Calculated properties

crystal, symmetry, system, method, result, expt.
Pb4Sn4SeTe7, Cm, -, DFT (r2SCAN), unit-cell edge length a 7.835 Å; b 4.524 Å; lattice constant c 30.13 Å, -
tetragonal CaCoF4, I4_1/a, -, hybrid DFT (HSE06), unit-cell edge length a 5.300 Å; lattice constant c 11.03 Å; density ρ 3.753 g/cm³; mean nearest-neighbour distance 2.020 Å; min. internuclear distance 1.956 Å, -
rhombohedral Ba3Y4O9, R3, "substitutional antimony on the yttrium site (site 3 of 4), 1/8 substitution", DFT-PBEsol, unit-cell edge length a 6.066 Å; lattice constant c 25.40 Å; avg. dopant–NN distance (6 neighbors) 2.459 Å; relative variation of the volume per atom 1.069 %, -
Ca2MnI6, -, "substitutional copper on the manganese site in a sheet, 1/4 substitution", DFT (r2SCAN), unit-cell edge length a 7.609 Å; thickness excluding van der Waals radii 3.451 Å; avg. dopant–NN distance (6 neighbors) 2.861 Å; per-atom area change ΔA/A0 -0.425 %, -
NiAs-type CoSb, P63/mmc, -, DFT (r2SCAN), unit-cell edge length a 3.847 Å; lattice constant c 5.157 Å, "a = 3.874, c = 5.198 Å (NiAs type)"
W2S3Se, P3m1, "Ta substituting for W (next to 3 S and 3 Se), 25% Ta", r²SCAN+D3(BJ), unit-cell edge length a 3.237 Å; lattice constant c 12.52 Å; avg. dopant–NN distance (6 neighbors) 2.501 Å; relative variation of the volume per atom 1.978 %, -
zinc-blende ZnSe, -, "substitutional nickel on the zinc site, x_Ni = 12.5%", DFT (r2SCAN), unit-cell edge length a 5.639 Å; avg. dopant–NN distance (4 neighbors) 2.389 Å; relative variation of the volume per atom -1.401 %, -
monoclinic calcium monoaluminate, P2_1/m, "substitutional tin on the calcium site, 1/4 substitution", hybrid DFT (HSE06), unit-cell edge length a 5.573 Å; b 3.775 Å; lattice constant c 7.141 Å; avg. dopant–NN distance (7 neighbors) 2.511 Å; relative variation of the volume per atom 2.091 %, -